DFT results

compound, case, theory, remark, result
"In-Ga-Zn oxide (amorphous, 5:1:6 metal atomic ratio)", "O atom (neighbours Zn at 1.93 Å (which has 4 O), In at 2.07 Å (5 O), In at 2.12 Å (5 O)), quenched structure 4, no defects", r²SCAN, not checked against measurements; a learned potential made the glass, initial-state chemical shift of the O 1s binding energy from its mean in the defect-free film -0.16 eV
amorphous InGaZnO₄ generated with a cooling rate of 3 K/ps, "O atom (bonded to 3 In and 1 Zn; 3.40 Å from the defect) at an O vacancy holding two H (charge 0; as two H on metals; the missing O was bonded to 2 In and 1 Zn; nearest metals In at 2.0 Å, In at 2.1 Å, Zn at 2.2 Å, Ga at 2.9 Å and Zn at 3.3 Å)", r²SCAN, not checked against measurements; a learned potential made the glass; with the core hole its sign may differ, "initial-state chemical shift of the O 1s binding energy from its mean in the defect-free film -0.16 eV; initial-state contribution to the O 1s binding energy shift, referenced to the same atom with no defect present 0.17 eV"
"In-Ga-Zn oxide (amorphous, 2:1:3 metal atomic ratio)", "O atom (bonded to 1 In and 2 Zn; to 1 In, 1 Ga and 2 Zn without the defect; 3.82 Å from the defect) at an O vacancy holding one H (charge -1; as H on metal; the missing O was bonded to 1 In, 1 Ga and 2 Zn; nearest metals In at 1.9 Å, Ga at 1.9 Å, Zn at 2.4 Å, Zn at 2.4 Å and Zn at 3.4 Å)", r²SCAN, "not checked against measurements; a learned potential made the glass; it may ionize in a larger cell; metals trap two of the electrons, and in HSE06 such forms are almost never as stable as charge +1; without the cell's charged background, about 0.2 eV higher per unit of positive charge; with the core hole its sign may differ", "initial-state chemical shift of the O 1s binding energy from its mean in the defect-free film -0.96 eV; initial-state contribution to the O 1s binding energy shift, referenced to the same atom with no defect present -0.43 eV"
amorphous In₂O₃ (a-In₂O₃), "O atom (of a hydroxyl; neighbours In at 2.17 Å (which has 5 O), In at 2.19 Å (5 O), In at 2.61 Å (6 O); H at 0.971 Å; 0.97 Å from the defect) at an O vacancy holding two H (charge +2; as one H on metal and a hydroxyl; the missing O was bonded to 4 In; nearest metals In at 1.9 Å, In at 2.2 Å, In at 2.3 Å, In at 2.5 Å and In at 3.7 Å)", r²SCAN, "not checked against measurements; a learned potential made the glass; without the cell's charged background, about 0.2 eV higher per unit of positive charge; with the core hole its sign may differ", "initial-state chemical shift of the O 1s binding energy from its mean in the defect-free film 1.59 eV; initial-state contribution to the O 1s binding energy shift, referenced to the same atom with no defect present 1.85 eV"
"In-Ga-Zn oxide (amorphous, 4:2:3 metal atomic ratio)", "O atom (bonded to 2 Ga and 1 Zn; 3.89 Å from the defect) at interstitial H (charge -1; as H on metal; nearest metals In at 1.8 Å, In at 2.0 Å, Ga at 2.1 Å, In at 2.6 Å and In at 3.5 Å)", r²SCAN, "not checked against measurements; a learned potential made the glass; usually not the lowest form at this charge; without the cell's charged background, about 0.2 eV higher per unit of positive charge; with the core hole its sign may differ", "initial-state chemical shift of the O 1s binding energy from its mean in the defect-free film -0.36 eV; initial-state contribution to the O 1s binding energy shift, referenced to the same atom with no defect present -0.24 eV"
"In-Ga-Zn oxide (amorphous, 1:3:6 metal atomic ratio)", "O atom (bonded to 3 Ga; 2.90 Å from the defect) at an O vacancy holding two H (charge +2; as one H on metal and a hydroxyl; the missing O was bonded to 1 Ga and 3 Zn; nearest metals Ga at 1.8 Å, Zn at 2.1 Å, Zn at 2.3 Å, Zn at 2.8 Å and Zn at 3.3 Å)", r²SCAN, "not checked against measurements; a learned potential made the glass; the structure isn't a minimum in HSE06; without the cell's charged background, about 0.2 eV higher per unit of positive charge; with the core hole its sign may differ", "initial-state chemical shift of the O 1s binding energy from its mean in the defect-free film 0.72 eV; initial-state contribution to the O 1s binding energy shift, referenced to the same atom with no defect present -0.04 eV"
"In-Ga-Zn oxide (amorphous, 3:1:1 metal atomic ratio)", "O atom (bonded to 4 In; 3.67 Å from the defect) at an O vacancy (charge 0; the missing O was bonded to 1 In and 2 Ga; nearest metals Ga at 1.6 Å, In at 1.7 Å, Ga at 2.4 Å, Zn at 2.6 Å and In at 3.4 Å)", r²SCAN, not checked against measurements; a learned potential made the glass; with the core hole its sign may differ, "initial-state chemical shift of the O 1s binding energy from its mean in the defect-free film -0.01 eV; initial-state contribution to the O 1s binding energy shift, referenced to the same atom with no defect present -0.17 eV"
"In-Ga-Zn oxide (amorphous, 1:1:4 metal atomic ratio)", "O atom (bonded to 2 In and 2 Zn; 3.72 Å from the defect) at interstitial H (charge -1; as a hydroxyl; nearest metals Ga at 2.5 Å, Zn at 2.6 Å, Zn at 2.6 Å, In at 2.6 Å and Zn at 2.7 Å)", r²SCAN, "not checked against measurements; a learned potential made the glass; it may ionize in a larger cell; metals trap two of the electrons, and in HSE06 such forms are almost never as stable as charge +1; without the cell's charged background, about 0.2 eV higher per unit of positive charge; with the core hole its sign may differ", "initial-state chemical shift of the O 1s binding energy from its mean in the defect-free film 0.05 eV; initial-state contribution to the O 1s binding energy shift, referenced to the same atom with no defect present -0.05 eV"
a-In-Zn-O (cation ratio In:Zn = 5:1), "O atom (neighbours Zn at 1.95 Å (which has 4 O), In at 2.06 Å (5 O), In at 2.13 Å (6 O)), quenched structure 2, no defects", r²SCAN, not checked against measurements; a learned potential made the glass, initial-state chemical shift of the O 1s binding energy from its mean in the defect-free film -0.65 eV
"In-Ga-Zn oxide (amorphous, 2:3:1 metal atomic ratio)", "O atom (bonded to 3 In; 3.46 Å from the defect) at interstitial H (charge +1; as a hydroxyl; nearest metals Ga at 2.4 Å, In at 2.6 Å, In at 2.9 Å, Zn at 3.0 Å and Ga at 3.1 Å)", r²SCAN, "not checked against measurements; a learned potential made the glass; includes a lasting rearrangement of the glass; without the cell's charged background, about 0.2 eV higher per unit of positive charge; with the core hole its sign may differ", "initial-state chemical shift of the O 1s binding energy from its mean in the defect-free film 0.00 eV; initial-state contribution to the O 1s binding energy shift, referenced to the same atom with no defect present 0.09 eV"
a-Ga-Zn-O (cation ratio Ga:Zn = 1:2), "O atom (neighbours Ga at 1.87 Å (which has 4 O), Zn at 1.93 Å (4 O), Zn at 2.00 Å (5 O), Zn at 2.01 Å (4 O)), quenched structure 2, no defects", r²SCAN, not checked against measurements; a learned potential made the glass, initial-state chemical shift of the O 1s binding energy from its mean in the defect-free film -0.13 eV
amorphous Ga₂O₃ (a-Ga₂O₃), "O atom (bonded to 3 Ga; 3.63 Å from the defect) at an O vacancy (charge 0; the missing O was bonded to 3 Ga; nearest metals Ga at 1.7 Å, Ga at 1.9 Å, Ga at 3.1 Å, Ga at 3.2 Å and Ga at 3.7 Å)", r²SCAN, not checked against measurements; a learned potential made the glass; includes a lasting rearrangement of the glass; with the core hole its sign may differ, "initial-state chemical shift of the O 1s binding energy from its mean in the defect-free film 0.52 eV; initial-state contribution to the O 1s binding energy shift, referenced to the same atom with no defect present -0.09 eV"
a-In-Ga-O (cation ratio In:Ga = 3:1), "O atom (bonded to 2 In and 2 Ga; 3.54 Å from the defect) at an O vacancy holding one H (charge -1; as H on metal; the missing O was bonded to 3 In and 1 Ga; nearest metals In at 2.1 Å, Ga at 2.2 Å, In at 2.5 Å, In at 2.7 Å and In at 3.7 Å)", r²SCAN, "not checked against measurements; a learned potential made the glass; it may ionize in a larger cell; metals trap two of the electrons, and in HSE06 such forms are almost never as stable as charge +1; without the cell's charged background, about 0.2 eV higher per unit of positive charge; with the core hole its sign may differ", "initial-state chemical shift of the O 1s binding energy from its mean in the defect-free film -0.26 eV; initial-state contribution to the O 1s binding energy shift, referenced to the same atom with no defect present -0.28 eV"
"In-Ga-Zn oxide (amorphous, 1:4:1 metal atomic ratio)", "O atom (bonded to 1 In and 2 Ga; 3.43 Å from the defect) at an O vacancy holding two H (charge +2; as one H on metal and a hydroxyl; the missing O was bonded to 3 Ga; nearest metals Ga at 1.8 Å, Ga at 2.4 Å, Ga at 2.8 Å, Ga at 2.9 Å and Ga at 3.1 Å)", r²SCAN, "not checked against measurements; a learned potential made the glass; without the cell's charged background, about 0.2 eV higher per unit of positive charge; with the core hole its sign may differ", "initial-state chemical shift of the O 1s binding energy from its mean in the defect-free film -0.13 eV; initial-state contribution to the O 1s binding energy shift, referenced to the same atom with no defect present 0.11 eV"
"In-Ga-Zn oxide (amorphous, 3:1:2 metal atomic ratio)", "O atom (bonded to 3 In and 1 Ga; 3.62 Å from the defect) at an O vacancy holding one H (charge +1; as H on metal; the missing O was bonded to 3 In; nearest metals In at 2.0 Å, In at 2.3 Å, In at 2.5 Å, Zn at 3.6 Å and In at 3.7 Å)", r²SCAN, "not checked against measurements; a learned potential made the glass; without the cell's charged background, about 0.2 eV higher per unit of positive charge; with the core hole its sign may differ", "initial-state chemical shift of the O 1s binding energy from its mean in the defect-free film -0.17 eV; initial-state contribution to the O 1s binding energy shift, referenced to the same atom with no defect present 0.03 eV"
a-In-Ga-O (cation ratio In:Ga = 2:1), "O atom (bonded to 1 In and 2 Ga; 3.54 Å from the defect) at interstitial H (charge -1; as a hydroxyl; nearest metals Ga at 2.4 Å, In at 2.5 Å, Ga at 2.6 Å, In at 2.6 Å and In at 2.7 Å)", r²SCAN, "not checked against measurements; a learned potential made the glass; metals trap two of the electrons, and in HSE06 such forms are almost never as stable as charge +1; without the cell's charged background, about 0.2 eV higher per unit of positive charge; with the core hole its sign may differ", "initial-state chemical shift of the O 1s binding energy from its mean in the defect-free film 0.14 eV; initial-state contribution to the O 1s binding energy shift, referenced to the same atom with no defect present 0.14 eV"
"In-Ga-Zn oxide (amorphous, 1:2:1 metal atomic ratio)", "O atom (bonded to 1 In, 2 Ga and 1 Zn; 3.30 Å from the defect) at interstitial H (charge -1; as a hydroxyl; nearest metals Ga at 2.5 Å, Ga at 2.6 Å, Ga at 2.9 Å, Ga at 3.0 Å and Zn at 3.2 Å)", r²SCAN, "not checked against measurements; a learned potential made the glass; metals trap two of the electrons, and in HSE06 such forms are almost never as stable as charge +1; without the cell's charged background, about 0.2 eV higher per unit of positive charge; with the core hole its sign may differ", "initial-state chemical shift of the O 1s binding energy from its mean in the defect-free film 0.07 eV; initial-state contribution to the O 1s binding energy shift, referenced to the same atom with no defect present 0.08 eV"
amorphous In-Ga-Zn oxide (In:Ga:Zn = 4:1:1), "O atom (bonded to 4 In; 2.67 Å from the defect) at an O vacancy holding two H (charge 0; as two H on metals; the missing O was bonded to 3 In and 1 Ga; nearest metals In at 2.2 Å, In at 2.2 Å, In at 2.2 Å, Ga at 2.3 Å and In at 3.1 Å)", r²SCAN, not checked against measurements; a learned potential made the glass; with the core hole its sign may differ, "initial-state chemical shift of the O 1s binding energy from its mean in the defect-free film 0.30 eV; initial-state contribution to the O 1s binding energy shift, referenced to the same atom with no defect present 0.18 eV"
a-In-Ga-O (cation ratio In:Ga = 1:1), "O atom (bonded to 3 In; 3.49 Å from the defect) at an O vacancy (charge +2; the missing O was bonded to 3 In; nearest metals In at 1.9 Å, In at 2.3 Å, In at 2.4 Å, In at 3.1 Å and Ga at 3.2 Å)", r²SCAN, "not checked against measurements; a learned potential made the glass; without the cell's charged background, about 0.2 eV higher per unit of positive charge; with the core hole its sign may differ", "initial-state chemical shift of the O 1s binding energy from its mean in the defect-free film -0.16 eV; initial-state contribution to the O 1s binding energy shift, referenced to the same atom with no defect present 0.09 eV"
a-In-Zn-O (cation ratio In:Zn = 1:2), "O atom (bonded to 2 In and 2 Zn; 2.49 Å from the defect) at an O vacancy holding two H (charge 0; as two H on metals; the missing O was bonded to 4 In; nearest metals In at 2.3 Å, In at 2.6 Å, In at 2.6 Å, In at 2.8 Å and Zn at 3.0 Å)", r²SCAN, not checked against measurements; a learned potential made the glass; with the core hole its sign may differ, "initial-state chemical shift of the O 1s binding energy from its mean in the defect-free film -0.38 eV; initial-state contribution to the O 1s binding energy shift, referenced to the same atom with no defect present -0.48 eV"
"In-Ga-Zn oxide (amorphous, 2:2:1 metal atomic ratio)", "O atom (bonded to 3 In; 2.68 Å from the defect) at interstitial H (charge -1; as H on metal; nearest metals Zn at 1.6 Å, In at 2.1 Å, Ga at 2.7 Å, In at 2.8 Å and In at 3.3 Å)", r²SCAN, "not checked against measurements; a learned potential made the glass; usually not the lowest form at this charge; includes a lasting rearrangement of the glass; without the cell's charged background, about 0.2 eV higher per unit of positive charge; with the core hole its sign may differ", "initial-state chemical shift of the O 1s binding energy from its mean in the defect-free film -0.14 eV; initial-state contribution to the O 1s binding energy shift, referenced to the same atom with no defect present 0.06 eV"
"In-Ga-Zn oxide (amorphous, 5:1:3 metal atomic ratio)", "O atom (bonded to 2 In, 1 Ga and 1 Zn; 3.95 Å from the defect) at interstitial H (charge -1; as H on metal; nearest metals In at 1.9 Å, In at 1.9 Å, In at 2.5 Å, In at 2.8 Å and Zn at 3.3 Å)", r²SCAN, "not checked against measurements; a learned potential made the glass; usually not the lowest form at this charge; without the cell's charged background, about 0.2 eV higher per unit of positive charge; with the core hole its sign may differ", "initial-state chemical shift of the O 1s binding energy from its mean in the defect-free film 0.07 eV; initial-state contribution to the O 1s binding energy shift, referenced to the same atom with no defect present -0.01 eV"
amorphous In-Ga-Zn oxide (In:Ga:Zn = 2:1:2), "O atom (bonded to 4 In and 1 Zn; 3.65 Å from the defect) at an O vacancy (charge +2; the missing O was bonded to 2 Ga and 1 Zn; nearest metals Zn at 2.1 Å, Ga at 2.3 Å, Ga at 2.8 Å, Zn at 3.1 Å and In at 3.1 Å)", r²SCAN, "not checked against measurements; a learned potential made the glass; without the cell's charged background, about 0.2 eV higher per unit of positive charge; with the core hole its sign may differ", "initial-state chemical shift of the O 1s binding energy from its mean in the defect-free film -0.17 eV; initial-state contribution to the O 1s binding energy shift, referenced to the same atom with no defect present -0.03 eV"
a-In-Ga-O (cation ratio In:Ga = 1:5), "O atom (bonded to 1 In and 2 Ga; 1.58 Å from the defect) at interstitial H (charge -1; as a hydroxyl; nearest metals Ga at 2.3 Å, Ga at 2.4 Å, In at 2.6 Å, Ga at 2.8 Å and Ga at 3.0 Å)", r²SCAN, "not checked against measurements; a learned potential made the glass; metals trap two of the electrons, and in HSE06 such forms are almost never as stable as charge +1; without the cell's charged background, about 0.2 eV higher per unit of positive charge; with the core hole its sign may differ", "initial-state chemical shift of the O 1s binding energy from its mean in the defect-free film -0.52 eV; initial-state contribution to the O 1s binding energy shift, referenced to the same atom with no defect present -1.14 eV"
"In-Ga-Zn oxide (amorphous, 10:1:1 metal atomic ratio)", "O atom (bonded to 3 In; to 4 In without the defect; 3.95 Å from the defect) at interstitial H (charge +1; as a hydroxyl; nearest metals In at 2.6 Å, In at 2.6 Å, In at 3.0 Å, In at 3.1 Å and In at 3.2 Å)", r²SCAN, "not checked against measurements; a learned potential made the glass; includes a lasting rearrangement of the glass; without the cell's charged background, about 0.2 eV higher per unit of positive charge; with the core hole its sign may differ", "initial-state chemical shift of the O 1s binding energy from its mean in the defect-free film -0.10 eV; initial-state contribution to the O 1s binding energy shift, referenced to the same atom with no defect present -0.12 eV"
"In-Ga-Zn oxide (amorphous, 2:1:1 metal atomic ratio)", "O atom (bonded to 2 In, 1 Ga and 1 Zn; 3.26 Å from the defect) at interstitial H (charge -1; as H on metal; nearest metals Zn at 1.7 Å, In at 1.9 Å, In at 2.6 Å, Zn at 2.7 Å and In at 3.0 Å)", r²SCAN, "not checked against measurements; a learned potential made the glass; usually not the lowest form at this charge; without the cell's charged background, about 0.2 eV higher per unit of positive charge; with the core hole its sign may differ", "initial-state chemical shift of the O 1s binding energy from its mean in the defect-free film 0.02 eV; initial-state contribution to the O 1s binding energy shift, referenced to the same atom with no defect present -0.11 eV"
"In-Ga-Zn oxide (amorphous, 1:1:2 metal atomic ratio)", "O atom (bonded to 1 In, 1 Ga and 2 Zn; 2.56 Å from the defect) at an O vacancy holding one H (charge -1; as H on metal; the missing O was bonded to 2 In and 2 Zn; nearest metals In at 1.7 Å, Zn at 1.9 Å, Zn at 2.0 Å, Zn at 2.6 Å and Zn at 3.3 Å)", r²SCAN, "not checked against measurements; a learned potential made the glass; it may ionize in a larger cell; metals trap two of the electrons, and in HSE06 such forms are almost never as stable as charge +1; includes a lasting rearrangement of the glass; without the cell's charged background, about 0.2 eV higher per unit of positive charge; with the core hole its sign may differ", "initial-state chemical shift of the O 1s binding energy from its mean in the defect-free film 0.03 eV; initial-state contribution to the O 1s binding energy shift, referenced to the same atom with no defect present 0.60 eV"